{"compound": "B2 PdCu", "system": "(110) surface, 6.3 Å slab", "method": "DFT-LDA", "WF [eV]": 5.5}
{"compound": "hcp Zn", "system": "(0001) surface, 9.8 Å slab", "method": "GGA-PBE", "WF [eV]": 4.1, "observed": "work function 4.26 eV ((0001) face, photoelectric)"}
{"compound": "Cd", "space_group": "I4/mmm, No. 139", "system": "(001) surface, 13.0 Å slab", "method": "DFT-LDA", "WF [eV]": 4.2, "observed": "Cd (phase not stated): work function 4.08 eV (average of widely scattered measurements)"}
{"compound": "BaSrBi", "space_group": "I4/mmm, No. 139", "system": "(100) surface, 10.2 Å slab", "method": "GGA-PBEsol", "WF [eV]": 2.4}